Calculations on Ag1 In1 Te4 Zn2 [Pmn21] with r2SCAN+rVV10 yield a formation energy of -0.42 eV/atom.
Calculations on Cl2 Hg1 O2 Pb2 [C2/m] with rev-vdW-DF2 yield a formation energy of -1.12 eV/atom.
With r2SCAN meta-GGA, we obtain for Al10 Fe2 Y1 [Cmcm] a formation energy of -0.30 eV/atom.
Calculations on strontium tetraborate [Pmn21] with r2SCAN meta-GGA yield a formation energy of -2.82 eV/atom. As measured, it has a formation enthalpy of -3332.6 kJ/mol (orthorhombic, 298 K).
With r2SCAN meta-GGA, we obtain for Co3 Si1 [Fm-3m] a formation energy of -0.24 eV/atom.
With r2SCAN meta-GGA, we obtain for Cs1 K1 O8 Rb2 W2 [P-3m1] a formation energy of -2.37 eV/atom.
With r2SCAN meta-GGA, we obtain for As1 Be1 Hf1 [P63/mmc] a formation energy of -0.41 eV/atom.
Calculations on Bi1 Br6 Rb3 [P42/m] with r2SCAN+rVV10 yield a formation energy of -1.57 eV/atom.
Calculations on Br2 H1 Lu1 [R3m] with r2SCAN+rVV10 yield a formation energy of -1.67 eV/atom.
Calculations on BiWO3 [Pm-3m] with DFT (PBEsol) yield a formation energy of -1.27 eV/atom.
With DFT (PBEsol), we obtain for Ir4 Sr3 Zn4 [I-43m] a formation energy of -0.27 eV/atom.
Calculations on yttrium oxysulfide [P63/mmc] with r2SCAN meta-GGA yield a formation energy of -3.50 eV/atom.